Simulation summary

RPBE at r2SCAN's lattice predicts that N incorporated on the O sublattice neighboring Si incorporated on the Hf sublattice in HZO (HfZrO4) (space group Pc) (polar orthorhombic phase, alternating Hf and Zr (001) planes, +2 charge state, 4-fold coordinated O site, C1 symmetry) has a bond length r(N–O) in the defect centre of 1.379 Å and an interatomic distance d_Si–O from the defect Si, averaged over 3 adjacent O atoms of 1.664 Å.
r2SCAN+rVV10 predicts that an N atom (bonded to O and Co) of intact adsorbed Co(CO)3(NO) on pristine iridium (111) substrate (surface coverage 0.98 nm⁻²) (remark: at best metastable, as a reacted form is lower) has an internuclear distance of the nitrogen-oxygen bond of 1.14 Å, an internuclear distance of the nitrogen-cobalt bond of 1.62 Å and a Δz above the uppermost heavy atom of the adsorbate-free surface of 3.8 Å.
RPBE at r2SCAN's lattice predicts that N incorporated on the O sublattice in orthorhombic hafnia (HfO2) (space group Pca2_1) (C1-symmetric defect at the 3-fold O site, q = +2) has a bond length r(N–O) in the defect centre of 1.414 Å.
PBEsol at r2SCAN's lattice gives Mg incorporated on the Al sublattice neighboring N incorporated on the O sublattice in theta-aluminum oxide (space group C2/m) (C1-symmetric defect at the 3-fold O site, q = +1) a bond length r(N–O) in the defect centre of 1.387 Å.
RPBE at r2SCAN's lattice predicts that Li on Ga's site next to N on O's site in beta-Ga2O3 (space group C2/m) (charge +1, at a 3-fold site of O and a 4-fold site of Ga, C1 symmetry) has a bond length r(N–O) in the defect centre of 1.285 Å and an interatomic distance d_Li–O from the defect Li, averaged over 2 adjacent O atoms of 1.800 Å.